First-principles data

Si dangling bond (backed by three O) with added H near the interface of SiO2 on Si0.5Ge0.5(001) strained to Si, 3.2 Å into the a-SiO₂ from interface 2 by r2SCAN (remark: one site in one model; a lower structure may be missing; the same calculation in HSE06 missed its lab check) → reaction energy ΔE of passivation by atom exchange with H₂ molecules, for a Fermi level in the middle of the Si₀.₅Ge₀.₅ band gap (ΔE < 0 if exothermic) -1.88 eV
zinc-blende boron nitride, Si–vacancy complex (Si(B)–V(B)), charge 0, spin 1, about Cs symmetry, nucleus: B with 4 N at 1.51 to 1.58 Å, 4.1 Å from the atom with the most spin, mean of 2 alike by HSE06 (remark: in a test radical the isotropic part was over 25% off the all-electron value) → A(¹¹B) principal value (smallest in magnitude) -3.97 MHz, intermediate-magnitude principal value of the ¹¹B hyperfine tensor -7.42 MHz, largest-magnitude principal value of the ¹¹B hyperfine tensor -8.08 MHz, core contribution to A_iso(¹¹B) 0.57 MHz
α-cristobalite SiO₂(101) with a single-silanol surface concentration of 4.9 × 10¹⁴ cm⁻², reaction Ta-O-H* + LaCp3 → Ta-O-La(C5H5)2* + CpH (next cycle's ligand exchange; following O-H* + TaCl5 → O-TaCl4* + HCl and then O-TaCl4* + H2O → O-TaCl3(OH)* + HCl and then O-TaCl3(OH)* + H2O → O-TaCl2(OH)2* + HCl and then O-TaCl2(OH)2* + H2O → O-TaCl(OH)3* + HCl and then O-TaCl(OH)3* + H2O → O-Ta(OH)4* + HCl; the grafted Ta is bonded to one O and one OH of the surface), lateral cell size 1.63 nm² by r2SCAN+rVV10 → Δμ_⊥ per cell after the step vs. the surface before it (positive outward, any gas product removed) -0.20 e Å
N₂O* → N₂* + O* on Ru(0001) at an hfac precoverage of 1.3 nm⁻², 1.59 nm² cell, hfac: hexafluoroacetylacetonate by harmonic transition-state theory on optB88-vdW//rev-vdW-DF2 (remark: the same calculation in rev-vdW-DF2 missed its lab check on clean surfaces' barriers) → log10 of the rate constant of the forward reaction in s⁻¹ at 200 °C 11.7, log10 of the rate constant of the forward reaction in s⁻¹ at 300 °C 11.9, log10 of the rate constant of the forward reaction in s⁻¹ at 400 °C 12.0, log10 of the backward rate constant in site⁻¹ s⁻¹ at 300 °C and unit coverages -16.0, log10(s_r) at 300 °C, with s_r the reactive sticking coefficient without blocking by the layer 0.0